amorphous InGaZnO4 generated with a cooling rate of 3 K/ps, O atom (neighbours Zn at 1.91 Å (which has 3 O), Zn at 2.06 Å (4 O), In at 2.11 Å (6 O), In at 2.17 Å (6 O); 3.09 Å from the defect) at an O vacancy with one H 2.8 Å away (charge 0; as H on metal; the missing O was bonded to 1 Ga and 3 Zn; the metals nearest to the vacant site are Zn at 1.9 Å, In at 2.2 Å, Zn at 2.6 Å, Zn at 2.7 Å and Zn at 3.1 Å) / LAK on r2SCAN geometries (remark: a learned potential made the glass; it may ionize in a larger cell; this form is never the stable one in HSE06) / spin-up minus spin-down s-electron count in the atomic PAW sphere: 0.005 electrons / p contribution to the atom's net spin in its projector augmented-wave (PAW) sphere: 0.039 electrons